{"compound": "Hf2SnSiO8", "space_group": "I-4m2", "method": "LDA", "unit-cell edge length a [Å]": 6.631, "unit-cell parameter c [Å]": 6.323, "calculated density [g/cc]": 7.547, "⟨dNN⟩ [Å]": 1.828, "shortest Hf–X distance (X in the first shell) [Å]": 2.033, "maximum first-shell Hf–neighbour separation r_max [Å]": 2.184}
{"compound": "CoNiAl2", "space_group": "P21", "system": "-3% uniaxial strain along [100]", "method": "r2SCAN", "unit-cell edge length a [Å]": 4.428, "b lattice parameter [Å]": 4.601, "unit-cell parameter c [Å]": 4.609, "calculated density [g/cc]": 6.070, "⟨dNN⟩ [Å]": 2.360, "shortest Al–X distance (X in the first shell) [Å]": 2.350}
{"compound": "tetragonal ordered Ba0.5Sr0.5F2", "space_group": "P4/nmm", "system": "-0.5% biaxial strain in the (001) plane", "method": "PBEsol", "unit-cell edge length a [Å]": 4.175, "unit-cell parameter c [Å]": 12.02, "calculated density [g/cc]": 4.769, "⟨dNN⟩ [Å]": 2.557, "shortest Sr–X distance (X in the first shell) [Å]": 2.522, "maximum first-shell Sr–neighbour separation r_max [Å]": 2.526}
{"compound": "triclinic Cu2 S3 Se1 Sn1 Zn1", "space_group": "P1", "system": "+3.6% uniaxial strain along [010]", "method": "r2SCAN", "unit-cell edge length a [Å]": 5.405, "b lattice parameter [Å]": 5.685, "unit-cell parameter c [Å]": 6.676, "calculated density [g/cc]": 4.860, "⟨dNN⟩ [Å]": 2.344, "shortest Zn–X distance (X in the first shell) [Å]": 2.344}